Formula & Space group & Case & Functional & Remark & Result \\
\hline
1T-CCl$_2$Sc$_2$ & - & - & rVV10 & doubtful & hole mass (harmonic mean over directions) 0.988 m_e \\
monoclinic Cu2SiS3 & Cc & -1.5% biaxial strain in the (001) plane & r2SCAN+D3(BJ)-ATM & - & hole mass (harmonic mean over directions) 0.670 m_e; energy relative to the unstrained cell 4.533 meV/atom; mean in-plane stress, positive in tension -2.840 GPa \\
Ga4PAs3 & Amm2 & - & r2SCAN & - & hole mass (harmonic mean over directions) 0.146 m_e \\
HfO$_8$Ti$_2$Zr & Cm, no. 8 & -0.8% biaxial strain parallel to (001) & GLLB-SC & doubtful & hole mass (harmonic mean over directions) 1.144 m_e \\
NaNbO3 & P4mm & +5.4% shear strain between [001] and [110] & TASK & doubtful & hole mass (harmonic mean over directions) 1.489 m_e \\
C$_{14}$H$_{14}$Cl$_2$ZnN$_2$O & P-1, no. 2 & with the lattice vectors of C$_{14}$H$_{14}$Cl$_2$HgN$_2$O & HSE06+D3 & doubtful & hole mass (harmonic mean over directions) 2.459 m_e \\
Br$_7$Nb$_3$Te & P3m1, no. 156 & - & LDA & - & hole mass (harmonic mean over directions) 4.629 m_e \\
CsTaCl6 & C2/m & - & mBEEF & doubtful & hole mass (harmonic mean over directions) 3.163 m_e \\
Sn3P4 & P-43m & - & vdW-DF3-opt2 & - & hole mass (harmonic mean over directions) 0.396 m_e \\
MgN$_4$SrTi$_2$ & P4mm, no. 99 & - & WC & - & hole mass (harmonic mean over directions) 0.356 m_e \\
AuF$_2$Li & R-3m, no. 166 & - & r2SCAN+D3(BJ) & - & hole mass (harmonic mean over directions) 0.598 m_e \\
C10H4Cl2N4Se4 & P21/c & - & r2SCAN+D3(BJ)-ATM & - & hole mass (harmonic mean over directions) 1.712 m_e \\
BrH$_3$Pb & Cmc2$_1$, no. 36 & - & PBEsol+D3(BJ) & - & hole mass (harmonic mean over directions) 0.764 m_e \\
Ge$_4$Si$_3$ & C2/m, no. 12 & 1 GPa & PBEsol & - & hole mass (harmonic mean over directions) 0.137 m_e \\
CaSnBr4 & C2/m & - & TASK & - & hole mass (harmonic mean over directions) 0.848 m_e \\
Al7P3As3Sb & Imm2 & - & TM & doubtful & hole mass (harmonic mean over directions) 0.401 m_e \\